Calculated properties

formula & space group & case & functional & remark & result \\
\hline
L10 PdZn & - & (110)-oriented single crystal, current in the (110) plane at 90° to [001], completely diffuse boundary scattering at the surfaces & r2SCAN + a Boltzmann size-effect model & not checked against measurements; its bulk resistivity comes from a calculation that missed its lab check & thin-film resistivity at 295 K (5 nm thick) 9.46 μΩ cm; thin-film resistivity at 295 K (10 nm thick) 7.34 μΩ cm; thin-film resistivity at 295 K (20 nm thick) 6.12 μΩ cm \\
Mg2Cu3Si & P63/mmc & averaged over orientations, single crystal with fully diffuse surfaces & r2SCAN + a Boltzmann size-effect model & not checked against measurements; its bulk resistivity comes from a calculation that missed its lab check & thin-film resistivity at 295 K (5 nm thick) 23.9 μΩ cm; thin-film resistivity at 295 K (10 nm thick) 16.4 μΩ cm; thin-film resistivity at 295 K (20 nm thick) 12.2 μΩ cm; thin-film resistivity at 295 K (50 nm thick) 9.61 μΩ cm \\
AuCd-type MoIr & - & orientation-averaged, single crystal, diffuse surface scattering (p = 0) & RPBE + a Boltzmann size-effect model & not checked against measurements; its bulk resistivity comes from a calculation that missed its lab check & thin-film resistivity at 295 K (5 nm thick) 19.0 μΩ cm; thin-film resistivity at 295 K (10 nm thick) 15.3 μΩ cm; thin-film resistivity at 295 K (20 nm thick) 13.4 μΩ cm; thin-film resistivity at 295 K (50 nm thick) 12.3 μΩ cm \\
Rh2As & Fm-3m, No. 225 & orientation-averaged, single crystal, diffuse surface scattering (p = 0) & RPBE + a Boltzmann size-effect model & not checked against measurements; its bulk resistivity comes from a calculation that missed its lab check & thin-film resistivity at 295 K (5 nm thick) 14.1 μΩ cm; thin-film resistivity at 295 K (10 nm thick) 9.88 μΩ cm; thin-film resistivity at 295 K (20 nm thick) 7.48 μΩ cm; thin-film resistivity at 295 K (50 nm thick) 5.95 μΩ cm \\
LiRhAl2 & Fm-3m, No. 225 & orientation-averaged, single crystal, diffuse surface scattering (p = 0) & PBEsol + a Boltzmann size-effect model & not checked against measurements; its bulk resistivity comes from a calculation that missed its lab check & thin-film resistivity at 295 K (5 nm thick) 16.2 μΩ cm; thin-film resistivity at 295 K (10 nm thick) 12.3 μΩ cm; thin-film resistivity at 295 K (20 nm thick) 10.2 μΩ cm; thin-film resistivity at 295 K (50 nm thick) 9.02 μΩ cm \\
V3B2 & P4/mbm, No. 127 & single-crystalline, (101) top surface, I ∥ [010], specularity parameter p = 0 at all surfaces & r2SCAN + a Boltzmann size-effect model & not checked against measurements; its bulk resistivity comes from a calculation that missed its lab check & thin-film resistivity at 295 K (5 nm thick) 35.9 μΩ cm; thin-film resistivity at 295 K (10 nm thick) 24.2 μΩ cm; thin-film resistivity at 295 K (20 nm thick) 17.9 μΩ cm \\
ε1-Cu3Ge & Pmmn & (110) top surface, current in that plane and perpendicular to [001], single crystal with fully diffuse surfaces, with the a axis shorter than b & r2SCAN + a Boltzmann size-effect model & not checked against measurements; its bulk resistivity comes from a calculation that missed its lab check & thin-film resistivity at 295 K (5 nm thick) 16.7 μΩ cm; thin-film resistivity at 295 K (10 nm thick) 12.0 μΩ cm; thin-film resistivity at 295 K (20 nm thick) 9.39 μΩ cm \\
Cu2Cd Laves phase & P63/mmc, No. 194 & orientation-averaged, single crystal, diffuse surface scattering (p = 0) & r2SCAN + a Boltzmann size-effect model & not checked against measurements; its bulk resistivity comes from a calculation that missed its lab check & thin-film resistivity at 295 K (5 nm thick) 16.0 μΩ cm; thin-film resistivity at 295 K (10 nm thick) 11.7 μΩ cm; thin-film resistivity at 295 K (20 nm thick) 9.31 μΩ cm; thin-film resistivity at 295 K (50 nm thick) 7.82 μΩ cm \\
Ti2Rh & I4/mmm, No. 139 & single-crystalline, (111) top surface, I ∥ [1-10], specularity parameter p = 0 at all surfaces & r2SCAN + a Boltzmann size-effect model & not checked against measurements; its bulk resistivity comes from a calculation that missed its lab check & thin-film resistivity at 295 K (5 nm thick) 14.8 μΩ cm; thin-film resistivity at 295 K (10 nm thick) 11.7 μΩ cm; thin-film resistivity at 295 K (20 nm thick) 10.0 μΩ cm \\
C40 TaSi2 & - & (10-10)-oriented single crystal, current in the (10-10) plane at 90° to [-12-10], completely diffuse boundary scattering at the surfaces & r2SCAN + a Boltzmann size-effect model & not checked against measurements; its bulk resistivity comes from a calculation that missed its lab check & thin-film resistivity at 295 K (5 nm thick) 30.3 μΩ cm; thin-film resistivity at 295 K (10 nm thick) 25.2 μΩ cm; thin-film resistivity at 295 K (20 nm thick) 22.8 μΩ cm \\
Al6Re & Cmcm, No. 63 & orientation-averaged, single crystal, diffuse surface scattering (p = 0) & r2SCAN with spin–orbit coupling + a Boltzmann size-effect model & not checked against measurements; its bulk resistivity comes from a calculation that missed its lab check & thin-film resistivity at 295 K (5 nm thick) 90.4 μΩ cm; thin-film resistivity at 295 K (10 nm thick) 73.4 μΩ cm; thin-film resistivity at 295 K (20 nm thick) 64.7 μΩ cm; thin-film resistivity at 295 K (50 nm thick) 59.7 μΩ cm \\
C49 ZrSi2 & - & (100)-oriented single crystal, current in the (100) plane at 90° to [001], completely diffuse boundary scattering at the surfaces & r2SCAN + a Boltzmann size-effect model & not checked against measurements; its bulk resistivity comes from a calculation that missed its lab check & thin-film resistivity at 295 K (5 nm thick) 71.6 μΩ cm; thin-film resistivity at 295 K (10 nm thick) 53.7 μΩ cm; thin-film resistivity at 295 K (20 nm thick) 43.7 μΩ cm \\
hcp Zn & P63/mmc, No. 194 & orientation-averaged, single crystal, diffuse surface scattering (p = 0) & PBEsol + a Boltzmann size-effect model & - & thin-film resistivity at 295 K (5 nm thick) 14.1 μΩ cm; thin-film resistivity at 295 K (10 nm thick) 9.97 μΩ cm; thin-film resistivity at 295 K (20 nm thick) 7.70 μΩ cm; thin-film resistivity at 295 K (50 nm thick) 6.27 μΩ cm \\
antifluorite Ir2P & - & (001)-oriented single crystal, current in the (001) plane at 90° to [110], completely diffuse boundary scattering at the surfaces & r2SCAN + a Boltzmann size-effect model & not checked against measurements; its bulk resistivity comes from a calculation that missed its lab check; the lattice has imaginary phonons at 295 K in one or more functionals & thin-film resistivity at 295 K (5 nm thick) 10.8 μΩ cm; thin-film resistivity at 295 K (10 nm thick) 7.48 μΩ cm; thin-film resistivity at 295 K (20 nm thick) 5.62 μΩ cm \\
V3B4 & Immm, No. 71 & single-crystalline, (011) top surface, I ∥ [100], specularity parameter p = 0 at all surfaces & r2SCAN + a Boltzmann size-effect model & not checked against measurements; its bulk resistivity comes from a calculation that missed its lab check & thin-film resistivity at 295 K (5 nm thick) 17.3 μΩ cm; thin-film resistivity at 295 K (10 nm thick) 12.9 μΩ cm; thin-film resistivity at 295 K (20 nm thick) 10.6 μΩ cm \\
YCo2Si2 & I4/mmm, No. 139 & single-crystalline, (001) top surface, I ∥ [100], specularity parameter p = 0 at all surfaces & r2SCAN + a Boltzmann size-effect model & not checked against measurements; its bulk resistivity comes from a calculation that missed its lab check & thin-film resistivity at 295 K (5 nm thick) 33.8 μΩ cm; thin-film resistivity at 295 K (10 nm thick) 26.1 μΩ cm; thin-film resistivity at 295 K (20 nm thick) 21.4 μΩ cm \\